| Crystal | Symmetry | Case | Method | Tensile surface stress averaged over directions [N/m] |
|---|---|---|---|---|
| Ti6Si2B (10-10) surface | P-62m | top layer Ti, then Si | r2SCAN | 0.7 |
| GdCu | Pm-3m | (110) surface, ending in GdCu over GdCu | r2SCAN | 1.4 |
| Sc4O5 | I4/m | (101) surface, ending in O over Sc, O and Sc | r2SCAN | -0.3 |
| AlTi2O5 (001) surface | Cmcm | top layer a half layer of AlO, then O | r2SCAN | 1.1 |